## RhW3 (Pm-3n, No. 223)
LDA (VWN) results
mean density of states in a window of roughly ±0.2 eV centred on EF: 1.143 states/eV per atom

## CuGeHf (P63/mmc, No. 194)
optB88-vdW results
average volume per atom: 16.2 Å³ per atom

## Cu2MgSi2Y (P-3m1, No. 164)
DFT-r2SCAN results
e-ph resistivity at 300 K (I ∥ ab): 22.68 μΩ-cm
c-axis resistivity due to electron-phonon scattering at 300 K: 22.38 μΩ-cm
e-ph coupling constant: 0.460
mean free path le of conduction electrons at 300 K: 7.291 nm

## Sn4ZrS4Se6 (P3m1)
rVV10 results
hole conductivity effective mass (directional harmonic mean): 0.646 m0
VRH shear modulus G: 18.67 GPa
Hill-averaged Young's modulus: 47.62 GPa
single-crystal elastic constant C11: 103.5 GPa
single-crystal elastic constant C12: 29.18 GPa

## Au3Br6CsK2 (C2/m, No. 12)
DFT (LDA) results
remark: doubtful: it includes the strain energy of another functional's geometry
heat of formation: -1.00 eV atom⁻¹

## ordered In0.4Ga0.6As0.6Sb0.4 (R3m, No. 160)
SOGGA results
average volume per atom: 27.0 Å³ per atom

## GePdTi (P-62m, No. 189)
r²SCAN+rVV10 results
heat of formation: -0.73 eV atom⁻¹

## ordered In0.75Ga0.25As (P3m1, No. 156)
DFT-PBEsol results
remark: without LO-TO splitting
highest-frequency Γ mode without LO–TO splitting: 244 cm⁻¹

## F3SnTl (R-3, No. 148)
r²SCAN+rVV10 results
remark: without LO-TO splitting
highest-frequency Γ mode without LO–TO splitting: 426 cm⁻¹

## Cs3F6Zn (P-1, No. 2)
vdW-DF-C09 results
heat of formation: -2.68 eV atom⁻¹

## Al2CuZr (P4/mmm, No. 123)
DFT-PBEsol results
single-crystal elastic constant C13: 79.17 GPa
single-crystal elastic constant C33: 198.0 GPa
single-crystal elastic constant C44: 96.10 GPa
polycrystalline Poisson's ratio ν (Hill average): 0.235
polycrystalline longitudinal sound velocity: 6.404 km/s
vt (polycrystal): 3.771 km/s

## AsLu3S2 (P-3m1, No. 164)
r²SCAN+SOC results
mean density of states in a window of roughly ±0.2 eV centred on EF: 0.334 states/eV per atom